| formula | space group | system | method | result |
|---|---|---|---|---|
| CsDyCdTe3 | Cmcm | - | r2SCAN and r2SCAN+rVV10 | static ε_r 11.8 |
| orthorhombic BaAl2Te4 | Cccm | - | r2SCAN + spin-orbit coupling | intrinsic Seebeck coefficient along the a axis at 900 K -416 uV/K; Seebeck coefficient S_b of the undoped material at 900 K -483 uV/K; Seebeck coefficient S_c of the undoped material at 900 K -571 uV/K |
| monoclinic InSb2S4Cl | C2/m | holes | HSE06 + spin-orbit coupling | S at carrier concentration 1e+18 cm⁻³ and T = 300 K 570 uV/K; S at carrier concentration 1e+19 cm⁻³ and T = 300 K 374 uV/K; S at carrier concentration 1e+20 cm⁻³ and T = 300 K 190 uV/K; S at carrier concentration 1e+21 cm⁻³ and T = 300 K 69 uV/K |
| MgZn2S3 | Imm2 | - | r2SCAN meta-GGA | refractive index for light polarized along the a axis 2.201; refractive index n_b (E ∥ b) 2.188; refractive index for light polarized along the c axis 2.182 |